Calculated properties

HgZn4STe4 (Imm2), (100) surface, 6.4 Å film / HSE06 hybrid DFT / mean NN distance 2.513 Å / vertical distance between the film's topmost and bottommost nuclei 4.695 Å / minimum atomic pair distance r_min 2.269 Å
Nb2AlC MAX phase (P63/mmc), Be substituting for Al, 1 in 8 / r2SCAN meta-GGA / substitution energy E_sub 1.4 eV
tetragonal LaCu₂GeSi (I4mm), neutral antisite copper on the silicon sublattice (CuSi), supercell of 25 atoms / r2SCAN meta-GGA / density of states within about 0.4 eV of the Fermi energy 0.337 states/eV per atom
Sr2IrCoSi2 (P-4m2), Fe substituting for Ir, 1 in 4 / PET-OMat-S (machine-learned potential) / substitution energy E_sub 1.1 eV